Simulation summary

- gas-phase dissociative electron attachment e⁻ + SiH2F(NsBu2) → SiH2F⁻ + NsBu2: PBE0-D3(BJ)//ωB97X-D3(BJ) (remark: not checked against measurements) 0 K thermochemical threshold energy 2.58 eV
- the reaction HCl* → Cl* + H* on Si-terminated tetragonal MoSi2(112) precovered with 8.1 Cl per nm², 1.24 nm² cell: rev-vdW-DF2 (remark: this method missed its lab check on clean surfaces' barriers; the surface itself rearranges; the layer rearranges into a lower form than its reference; the layer has a lower arrangement that the search missed; counts from the reactant's rearranged layer; the top may be too high, as its layer is in a higher form than the reactant's; may include a further rebuilding of the surface) transition-state energy relative to the adsorbed reactant 0.86 eV
- reaction TiCp(NH)Cl* → TiCpNCl* + H* on N/Ti-terminated TiN(100): harmonic transition-state theory on optB88-vdW//rev-vdW-DF2 (remark: the same calculation in rev-vdW-DF2 missed its lab check on barriers) log10 k_fwd (s⁻¹) at 200 °C -2.4, log10 k_fwd (s⁻¹) at 300 °C 0.2, log10 k_fwd (s⁻¹) at 400 °C 2.1, log10 of the reverse rate constant in s⁻¹ at 300 °C, per site at unit coverages 6.9
- wz-AlN with Hf and compensating vacancies on 6.25% and 2.08% of the cation lattice sites, respectively, zero pressure, one Al₄₄Hf₃N₄₈ SQS: r2SCAN+rVV10 crystallographic density 3.889 g/cm³, effective polar phonon frequency perpendicular to c 649 1/cm, effective polar phonon frequency parallel to c 581 1/cm